{"compound": "CdCl2 (cadmium(II) chloride)", "space_group": "R-3m", "system": "two-dimensional crystal, 1 monolayer", "method": "DFT (LDA)", "directional harmonic mean hole mass ⟨1/m_h*⟩⁻¹ [m_0]": 1.004}
{"compound": "Sn3Ge2S5Se5", "space_group": "Cm", "method": "HISS", "calculated energy band gap [eV]": 1.2}